Within PBEsol, the (10-10) face of Mn3Zr3Ge2Si (space group P-62m) (film 22.7 angstroms in thickness) is found to have an avg. NN distance rNN of 2.544 Å, a slab thickness between the outermost nuclei of 21.36 Å and a shortest interatomic contact of 2.382 Å. Within EAM (force field), Au8Co (space group I4/mmm) (remark: not the ground state) is found to have a bulk modulus B0 of 174 GPa. Mo2VSnS8 (space group Imm2) was studied in r²SCAN-L, where its DOS near EF (about ±0.4 eV) equals 0.234 states/eV per atom, its spin polarization near EF equals 35.69 % and its largest atomic spin magnetic moment equals 1.170 Bohr magnetons. Within PBEsol, AlPd3 (space group I4/mcm) is found to have a bulk modulus B0 of 186 GPa. Within r2SCAN, SnPb2CaS4 (space group P2/m) is found to have a formation energy from the elements of -1.0 eV/atom. BeBaPH (space group P3m1) was studied in rVV10+SOC, where its bulk modulus B0 equals 59 GPa. Within r2SCAN, lithium incorporated on the copper sublattice in In4CuAg (space group Cccm) (1/6 substitution) is found to have a ΔE_sub of -0.6 eV. Within TM, scandium incorporated on the yttrium sublattice (next to 3 As and 3 Te) in Y3AsTe2 (space group P-3m1) (1/12 substitution) (remark: doubtful: it includes the strain energy of another functional's geometry) is found to have a ΔE_sub of 0.6 eV. Nickel incorporated on the rhodium sublattice (4-fold site) in AlRh5Mg2B2 (space group P4/mbm) (5% Ni doping) was studied in LDA, where its DOS near EF (about ±0.4 eV) equals 0.283 states/eV per atom. NiBaSiGe (space group Pm) was studied in LDA, where its DOS near EF (about ±0.4 eV) equals 0.614 states/eV per atom. PbIn2CaBr6 (space group R3) was studied in r2SCAN, where its elastic stiffness constant C33 equals 18.19 GPa, its elastic stiffness constant C44 equals 7.56 GPa, its Poisson's ratio νH in the Hill approximation equals 0.374, its speed of sound (longitudinal, polycrystalline) equals 2.432 km s⁻¹, its polycrystalline shear wave velocity equals 1.092 km s⁻¹ and its ΘD (elastic) equals 110.1 K. Within r²SCAN+D4, Al4AgCu3O8 (space group R-3m) is found to have a volume per atom of 10 Å³ per atom. Within r²SCAN0, Sr2CN2ClBr (space group Cm) is found to have a computed maximum gap around the Fermi energy of 6.343 eV and a computed energy of the lowest unoccupied state relative to the highest occupied state of 6.343 eV. Within r2SCAN, Si substituting for C in hexagonal WC (space group P-6m2) (5.56% Si) is found to have a length of lattice vector a of 2.936 Å, a c of 2.863 Å, an average bond length at the dopant site (6 nearest neighbors) of 2.328 Å and a ΔV/V (per-atom volumes) of 2.643 %. Within r²SCAN+rVV10, CaAlSiH (space group P3m1) is found to have a volume per atom of 17 Å³ per atom. The (100) face of GaZnCuIr (space group I-4m2) (film 9.5 angstroms in thickness) was studied in HSE06 (remark: doubtful: it includes the strain energy of another functional's geometry), where its surface energy γ equals 1.5 J/m2. The (001) surface of SrIr4In6 (space group I-42m) (5.0 Å film) was studied in optB88-vdW, where its DOS near EF (about ±0.2 eV) equals 0.949 states/eV per atom. Within vdW-DF2, the (110) face of Rh4MoZr5 (space group P4/mmm) (film 9.3 angstroms in thickness) is found to have a WF of 3.7 eV. Within PBEsol, a neutral arsenic-site vacancy (site 8 of 8) in ordered Ga0.875Al0.125As (space group Cm) (48-site supercell, all Δμ = 0 relative to the elemental phases) is found to have an E_form of 3.1 eV. IrRb2O2F4 (space group C2/m) was studied in HSE06 (remark: doubtful), where its computed maximum gap around the Fermi energy equals 1.677 eV. Within r2SCAN, the (010) face of InZnSr3 (space group Cmcm) (film 10.8 angstroms in thickness) is found to have a DOS near EF (about ±0.2 eV) of 0.699 states/eV per atom. Within PBEsol, scandium incorporated on the strontium sublattice in ordered Sr0.25Ca0.75O (space group Pm-3m) (1/4 substitution) (remark: doubtful: the moment doesn't fit the electron count, so bands are partly filled on this k-mesh) is found to have a cell spin magnetic moment of 0.776 Bohr magnetons and a largest atomic spin magnetic moment of 0.093 Bohr magnetons. Within PBEsol, tellurium incorporated on the vanadium sublattice in ilmenite-type VCuO3 (space group R-3) (1/8 substitution) (remark: doubtful) is found to have a computed maximum gap around the Fermi energy of 0.330 eV. Within PBEsol, neutral interstitial niobium in AlNb2Zr (space group P4/mmm) (32-atom host supercell) is found to have a DOS near EF (about ±0.4 eV) of 0.800 states/eV per atom. The (11-20) face of AlCuZr (space group P-6m2) (film 8.4 angstroms in thickness) was studied in HSE06 (remark: doubtful: it includes the strain energy of another functional's geometry), where its surface energy γ equals 2.0 J/m2. Within r2SCAN, Mn3Sn2S2 (space group R-3m) (remark: doubtful: the moment doesn't fit the electron count, so bands are partly filled on this k-mesh) is found to have a largest atomic spin magnetic moment of 2.408 Bohr magnetons. Within PBEsol, the (110) face of AlAu2 (space group Fm-3m) (film 12.7 angstroms in thickness) is found to have a surface energy γ of 1.0 J/m2. Within SG4, the (100) surface of Zr3InC (space group C2/m) (9.7 Å film) is found to have a WF of 3.6 eV. CdZnHgSSe2 (space group P1) was studied in PET-OMat-S+D3(BJ) (machine-learned potential), where its Hill shear modulus equals 18.07 GPa, its Young's modulus (Voigt–Reuss–Hill average) equals 48.92 GPa, its HgZn2SSe2–HgCd2SSe2 mixing energy (Cm endmembers as reference) equals 0.398 meV atom⁻¹, its Poisson's ratio νH in the Hill approximation equals 0.354, its speed of sound (longitudinal, polycrystalline) equals 3.603 km s⁻¹ and its polycrystalline shear wave velocity equals 1.715 km s⁻¹. Within PBEsol, the (100) face of Ba4As2O (space group I4mm) (film 5.1 angstroms in thickness) is found to have an electron affinity of 1.4 eV. Within PBEsol, the (010) face of Ga2RuMg (space group P2_1/c) (film 7.4 angstroms in thickness) is found to have a WF of 4.4 eV. Within r2SCAN, the (001) face of Ag3Au4La2 (space group Fmmm) (film 14.5 angstroms in thickness) is found to have a WF of 3.7 eV.